Computed values

Compound; Symmetry; Case; Method; Ionization energy [eV]
KLi2As(100) slab; Pmmn, #59; 8.9 Å film; TASK; 3.31